Computed values

At the PBEsol+D3(BJ) level, TeO3 in Pnna (remark: doubtful: it includes the strain energy of another functional's geometry) shows a total energy with respect to the R-3c structure of 47.91 meV/atom.